Computed values

With r²SCAN, we obtain for MoFe2 in #227 an interband part of Im ε(ω) at a photon energy of 3 eV of 19 and an interband part of Im ε(ω) at a photon energy of 5 eV of 9.7.

With r²SCAN, we obtain for ordered Mg0.25Zn0.75Cu in #123 an interband part of Im ε(ω) at a photon energy of 0.5 eV of 29, an interband part of Im ε(ω) at a photon energy of 0.75 eV of 11, an interband part of Im ε(ω) at a photon energy of 1 eV of 5.2, an interband part of Im ε(ω) at a photon energy of 1.25 eV of 2.4, an interband part of Im ε(ω) at a photon energy of 1.5 eV of 1.4 and an interband part of Im ε(ω) at a photon energy of 2 eV of 1.4.

With r²SCAN, we obtain for Sc4Pd2InGa in #166 an interband part of Im ε(ω) at a photon energy of 0.5 eV of 24, an interband part of Im ε(ω) at a photon energy of 0.75 eV of 10, an interband part of Im ε(ω) at a photon energy of 1 eV of 8.3, an interband part of Im ε(ω) at a photon energy of 1.25 eV of 8.9, an interband part of Im ε(ω) at a photon energy of 1.5 eV of 8.9 and an interband part of Im ε(ω) at a photon energy of 2 eV of 8.9.

Calculations on ScHf2Pt9 in #123 with r²SCAN yield an interband part of Im ε(ω) at a photon energy of 3 eV of 31 and an interband part of Im ε(ω) at a photon energy of 5 eV of 9.5.

Calculations on Pd2PtSb in #216 with r²SCAN yield an interband part of Im ε(ω) at a photon energy of 0.5 eV of 61, an interband part of Im ε(ω) at a photon energy of 0.75 eV of 17, an interband part of Im ε(ω) at a photon energy of 1 eV of 7.3, an interband part of Im ε(ω) at a photon energy of 1.25 eV of 8.0, an interband part of Im ε(ω) at a photon energy of 1.5 eV of 12 and an interband part of Im ε(ω) at a photon energy of 2 eV of 8.2.

With r²SCAN, we obtain for SrW2Si2C in #123 an interband part of Im ε(ω) at a photon energy of 0.5 eV of 21, an interband part of Im ε(ω) at a photon energy of 0.75 eV of 18, an interband part of Im ε(ω) at a photon energy of 1 eV of 19, an interband part of Im ε(ω) at a photon energy of 1.25 eV of 20, an interband part of Im ε(ω) at a photon energy of 1.5 eV of 21 and an interband part of Im ε(ω) at a photon energy of 2 eV of 21.

With r²SCAN, we obtain for Mg3IrGa in #59 an interband part of Im ε(ω) at a photon energy of 3 eV of 11 and an interband part of Im ε(ω) at a photon energy of 5 eV of 5.4.

With r²SCAN, we obtain for CoNiCu in P3m1 an interband part of Im ε(ω) at a photon energy of 0.5 eV of 115, an interband part of Im ε(ω) at a photon energy of 0.75 eV of 83, an interband part of Im ε(ω) at a photon energy of 1 eV of 56, an interband part of Im ε(ω) at a photon energy of 1.25 eV of 39, an interband part of Im ε(ω) at a photon energy of 1.5 eV of 34 and an interband part of Im ε(ω) at a photon energy of 2 eV of 22.

With r²SCAN+rVV10, we obtain for BaRhAgSb2 in #129 an interband part of Im ε(ω) at a photon energy of 0.5 eV of 35, an interband part of Im ε(ω) at a photon energy of 0.75 eV of 30, an interband part of Im ε(ω) at a photon energy of 1 eV of 21, an interband part of Im ε(ω) at a photon energy of 1.25 eV of 13, an interband part of Im ε(ω) at a photon energy of 1.5 eV of 11 and an interband part of Im ε(ω) at a photon energy of 2 eV of 7.5.

With r²SCAN, we obtain for Sr2PtZn3Ga4 in P-4m2 an interband part of Im ε(ω) at a photon energy of 0.5 eV of 71, an interband part of Im ε(ω) at a photon energy of 0.75 eV of 45, an interband part of Im ε(ω) at a photon energy of 1 eV of 24, an interband part of Im ε(ω) at a photon energy of 1.25 eV of 21, an interband part of Im ε(ω) at a photon energy of 1.5 eV of 30 and an interband part of Im ε(ω) at a photon energy of 2 eV of 13.

Calculations on BaFeAsO in #129 with r²SCAN yield an interband part of Im ε(ω) at a photon energy of 3 eV of 4.7 and an interband part of Im ε(ω) at a photon energy of 5 eV of 3.8.

Calculations on YRuB2 in #62 with r²SCAN yield an interband part of Im ε(ω) at a photon energy of 3 eV of 15 and an interband part of Im ε(ω) at a photon energy of 5 eV of 9.5.

Calculations on Ba4Pd2Pt in #122 with r²SCAN yield an interband part of Im ε(ω) at a photon energy of 3 eV of 10 and an interband part of Im ε(ω) at a photon energy of 5 eV of 3.9.

Calculations on CaPt2Zn3 in Cmcm with r²SCAN yield an interband part of Im ε(ω) at a photon energy of 0.5 eV of 89, an interband part of Im ε(ω) at a photon energy of 0.75 eV of 60, an interband part of Im ε(ω) at a photon energy of 1 eV of 31, an interband part of Im ε(ω) at a photon energy of 1.25 eV of 19, an interband part of Im ε(ω) at a photon energy of 1.5 eV of 16 and an interband part of Im ε(ω) at a photon energy of 2 eV of 11.

With r²SCAN, we obtain for LaMg16Al12 in #217 an interband part of Im ε(ω) at a photon energy of 3 eV of 9.6 and an interband part of Im ε(ω) at a photon energy of 5 eV of 1.9.

With r²SCAN, we obtain for Y6Ni2Cu in #71 an interband part of Im ε(ω) at a photon energy of 3 eV of 10 and an interband part of Im ε(ω) at a photon energy of 5 eV of 5.0.

Calculations on La2Au4InGa3 in #115 with r²SCAN yield an interband part of Im ε(ω) at a photon energy of 3 eV of 10 and an interband part of Im ε(ω) at a photon energy of 5 eV of 7.8.

Calculations on Sr3Pt2Sn7 in #65 with r²SCAN yield an interband part of Im ε(ω) at a photon energy of 0.5 eV of 63, an interband part of Im ε(ω) at a photon energy of 0.75 eV of 36, an interband part of Im ε(ω) at a photon energy of 1 eV of 28, an interband part of Im ε(ω) at a photon energy of 1.25 eV of 28, an interband part of Im ε(ω) at a photon energy of 1.5 eV of 25 and an interband part of Im ε(ω) at a photon energy of 2 eV of 16.

With r²SCAN, we obtain for Y3Zn11 in #71 an interband part of Im ε(ω) at a photon energy of 3 eV of 13 and an interband part of Im ε(ω) at a photon energy of 5 eV of 7.8.

With r²SCAN, we obtain for Y2GaSi2 in #127 an interband part of Im ε(ω) at a photon energy of 3 eV of 19 and an interband part of Im ε(ω) at a photon energy of 5 eV of 8.2.

Calculations on Nb8RhSi2Sb4 in #121 with r²SCAN yield an interband part of Im ε(ω) at a photon energy of 0.5 eV of 56, an interband part of Im ε(ω) at a photon energy of 0.75 eV of 37, an interband part of Im ε(ω) at a photon energy of 1 eV of 37, an interband part of Im ε(ω) at a photon energy of 1.25 eV of 31, an interband part of Im ε(ω) at a photon energy of 1.5 eV of 31 and an interband part of Im ε(ω) at a photon energy of 2 eV of 24.

Calculations on Ca2Al2Ge3 in #12 with r²SCAN yield an interband part of Im ε(ω) at a photon energy of 0.5 eV of 20, an interband part of Im ε(ω) at a photon energy of 0.75 eV of 8.9, an interband part of Im ε(ω) at a photon energy of 1 eV of 7.6, an interband part of Im ε(ω) at a photon energy of 1.25 eV of 5.5, an interband part of Im ε(ω) at a photon energy of 1.5 eV of 6.8 and an interband part of Im ε(ω) at a photon energy of 2 eV of 11.

With r²SCAN, we obtain for Mg2RhIn5 in #63 an interband part of Im ε(ω) at a photon energy of 0.5 eV of 100, an interband part of Im ε(ω) at a photon energy of 0.75 eV of 83, an interband part of Im ε(ω) at a photon energy of 1 eV of 63, an interband part of Im ε(ω) at a photon energy of 1.25 eV of 52, an interband part of Im ε(ω) at a photon energy of 1.5 eV of 45 and an interband part of Im ε(ω) at a photon energy of 2 eV of 27.

Calculations on CaLaRh in P3m1 with r²SCAN+rVV10 yield an interband part of Im ε(ω) at a photon energy of 3 eV of 8.4 and an interband part of Im ε(ω) at a photon energy of 5 eV of 3.8.